Calculated properties

## HgS₂Zn (space group P3m1), cell parameters taken from HgZnSe₂
SevenNet-l3i5 (machine-learned potential) results
lowest q = 0 optical phonon frequency ν_opt (minus sign if imaginary): 45.89 cm-1